Calculated properties

monoclinic ZrSn3S7Se (Pm); HSE06+D3; average interlayer distance d: 6.128 angstrom
D023 MgAg3 (I4/mmm), (100) slab, thickness t = 6.1 Å; DFT-HSE06; electronic density of states near the Fermi level (within about 0.2 eV): 0.286 states/eV per atom